According to r2SCAN, a neutral Ge monovacancy ($\mathrm{V_{Ge}}$) (next to 1 Ge and 4 Ru) in tetragonal La$_2$Ru$_3$RhGe$_4$ (space group P-4m2) (30-atom cell, chemical potentials of the pure elements) has a defect formation energy of 4.19 eV.
According to LDA, neutral Cu in an interstitial position ($\mathrm{Cu_{i}}$) in orthorhombic germanium(IV) oxide (GeO$_2$) (space group Ima2) (Ge-rich case, periodic cell with 36 atoms) (remark: doubtful: it includes the strain energy of another functional's geometry) has a defect formation energy of 1.89 eV.
According to r2SCAN+SOC, a neutral native Al interstitial ($\mathrm{Al_{i}}$) in monoclinic Sr$_2$In$_2$Al (space group C2/m) (30-atom cell, chemical potentials of the pure elements) (remark: doubtful: it includes the strain energy of another functional's geometry) has a defect formation energy of 1.06 eV.
At the PBEsol level, a neutral Co vacancy (site 1 of 2) in Fe11Co2Pt2Ni (space group Pmm2) (32-atom cell, from the pure elements) shows a defect formation energy of 1.57 eV.
At the HSE06 level, a neutral H monovacancy ($\mathrm{V_{H}}$) in tetragonal BaHAt (space group P4/nmm) (24-atom cell, chemical potentials of the pure elements) (remark: doubtful: it includes the strain energy of another functional's geometry) shows a defect formation energy of 1.13 eV.
According to rVV10, a neutral Se-on-S antisite defect ($\mathrm{Se_{S}}$) (site 2 of 2) in trigonal TiSn$_3$S$_2$Se$_6$ (space group P3m1) (36-atom cell, chemical potentials of the pure elements) has a defect formation energy of 0.27 eV.
According to r2SCAN, a neutral Sb monovacancy ($\mathrm{V_{Sb}}$) in monoclinic CsSnSb (space group C2/m) (36-atom cell, chemical potentials of the pure elements) has a defect formation energy of 1.00 eV.
At the r2SCAN+D3(BJ)-ATM level, a neutral native Na interstitial ($\mathrm{Na_{i}}$) in rhombohedral Na$_3$LaCl$_6$ (space group R-3) (30-atom cell, chemical potentials of the pure elements) shows a defect formation energy of 0.29 eV.